methylated amorphous SiO₂ as a model for SiOCH, with 2.8 Si–CH₃ nm⁻² and 1.4 OH nm⁻², tris(dimethylamino)silane adsorbed, 1.45 nm² cell; HSE06-D3(BJ)//r²SCAN+rVV10 (remark: not checked against measurements; one patch of a glass that a learned potential made; the slab may have a lower form); molecular ΔE_ads (negative for binding) -0.92 eV